crystal & space group & theory & mean net atomic charge of Sc from Bader analysis [e] & mean net atomic charge of Ni from Bader analysis [e] & mean net atomic charge of P from Bader analysis [e] \\
\hline
Sc2NiP & Amm2 & DFT (r2SCAN) & 1.56 & -1.39 & -1.73 \\